Simulation summary

Compound	Space group	Case	Theory	Remark	Result	measured
monoclinic HgZnO2	C2, monoclinic	-	PBEsol	-	D_calc 8.602 g/cm³; mean NN distance 2.045 Å; average distance from Hg to its 4 nearest neighbors 2.267 Å	-
cubic Co3Cu	Pm-3m, cubic	-	RPBE	-	near-Fermi-level density of states (DOS, window half-width ≈ 0.4 eV) 1.144 states/eV per atom; spin polarization around the Fermi energy -73.57 %; maximum local spin moment 1.756 μ_B; mixing energy relative to Co and Cu in the Fm-3m structure 108.0 meV/atom	-
CoAl2O4 spinel	-	neutral Al_Co defect, 56-atom cell	PBEsol	doubtful: the moment doesn't fit the electron count, so bands are partly filled on this k-mesh	M_tot per cell 2.931 μ_B; maximum local spin moment 2.227 μ_B	-
rhombohedral AgCu	R-3m, rhombohedral	-	EAM (force field)	-	C44 31.66 GPa; Poisson's ratio from the Hill-averaged bulk and shear moduli 0.364; polycrystalline longitudinal sound velocity 4.101 km/s; isotropic aggregate VS 1.898 km/s; elastic Debye temperature θD 258.4 K	-
hexagonal WN2	P-6m2, hexagonal	(11-20)-oriented surface, 5.8 Å film	LDA	-	work function 4.18 eV	-
orthorhombic Ba3Al2Si2	Immm, orthorhombic	neutral Al_Si defect, 35-atom cell	PBEsol	-	average outward displacement of the defect's nearest neighbors 0.058 Å; max. displacement of host atoms 0.073 Å	-
tetragonal RhNiAs	P4/nmm, tetragonal	(100)-oriented surface, 8.9 Å film	r2SCAN	doubtful: it includes the strain energy of another functional's geometry	surface formation energy 1.65 J m-2	-
rhombohedral BN	-	2D sheet, 1 layer	HSE06	-	CBM depth below vacuum 1.00 eV	BN (cubic, F-43m): electron affinity = -0.3 eV
trigonal InGaP2	P3m1, trigonal	(11-20)-oriented surface, 8.1 Å film	HSE06@PBE	-	CBM depth below vacuum 3.50 eV	-
trigonal WMoSe3Te	P3m1, trigonal	neutral v_Mo defect (next to 3 Se and 3 Te), 36-atom cell, from the pure elements	vdW-DF	doubtful: it includes the strain energy of another functional's geometry	E_form 3.07 eV	-
monoclinic Cd6Hg2MgZnTe10	Pm, monoclinic	-	PBE	doubtful: the gap is so narrow that the bands may be inverted	directionally averaged hole effective mass (harmonic mean) 0.086 m_e	-
trigonal Pb6S5Se	P-3m1, trigonal	(10-10)-oriented surface, 10.9 Å film	PET-OMat-S (machine-learned potential)	-	surface formation energy 0.37 J m-2	-